[r²SCAN+rVV10] isolated Mn atom adsorbed at the B-type ledge of Rh(111) (triangular microfacet geometry) (remark: the slab's magnetism may be an artefact): step-foot site energy referenced to the terrace = -0.721 eV
[DFT (PBEsol)] a single Ni adatom at a close-packed step of Pt(100): step-foot site energy referenced to the terrace = -0.172 eV
[RPBE] isolated Au atom adsorbed at the B-type ledge of Al(111) (triangular microfacet geometry): step-foot site energy referenced to the terrace = -0.642 eV
[DFT (PBEsol)] isolated W adatom at the A-type step (square microfacet) of Hf(0001) (remark: the adatom is metastable, as it's lower once it enters or rearranges the surface): step-foot site energy referenced to the terrace = -1.617 eV